Simulation summary

DFT-r2SCAN predicts that monoclinic Ti4NbIr in C2/m has a states at the Fermi level of 1.06 per eV per atom.
r2SCAN+rVV10 predicts that orthorhombic AlReCl8 in Cmcm has a magnetisation of 0.090 T.
r2SCAN+U predicts that rhombohedral MgTi2VO6 in R3 has an energy above hull of 21 meV/atom and a density of 4.30 g/cm³.
r2SCAN+rVV10 gives tetragonal Cs3Ta2OCl10 in I4/mmm a magnetisation of 0.024 T.
r2SCAN+rVV10 predicts that monoclinic Tl3SmBi2Se6 in C2/m (remark: 4f levels left out) has an energy above hull of 3 meV/atom, a density of 7.75 g/cm³ and a formation energy with spin-orbit coupling of -0.798 eV/atom.
DFT-r2SCAN gives trigonal Zr2O in P312 (remark: metallic, and in good metals electrons carry most of the heat) a bulk over shear modulus of 1.96, a longitudinal sound speed of 6.34 km/s, a transverse sound speed of 3.49 km/s, a mean sound speed of 3.89 km/s, a Debye temperature of 459 K and a minimum lattice thermal conductivity of 1.2 W/(m K).
DFT-r2SCAN predicts that orthorhombic La4FeSn8 in Pmm2 has a shear modulus of 33.6 GPa, a Young's modulus of 83.9 GPa, a Poisson ratio of 0.25, a density of 7.01 g/cm³, a hydrostatic bulk modulus of 54.1 GPa and a universal anisotropy index of 0.57.
DFT-r2SCAN gives tetragonal CoAuSn4 in P4/mmm a mean Bader basin volume (Co) of 15.4 Å³, a mean Bader basin volume (Au) of 25.0 Å³ and a mean Bader basin volume (Sn) of 23.3 Å³.